| Compound | Symmetry | Functional | Remark | Enthalpy of mixing ΔH_mix from the R-3m end members CaGeTe2 and CaGeSe2 [meV atom⁻¹] |
|---|---|---|---|---|
| CaGeSeTe | P2/m | PET-MAD-S 1.6 (machine-learned potential) | doubtful: the cell and its end members may not have kept one structure | 39.68 |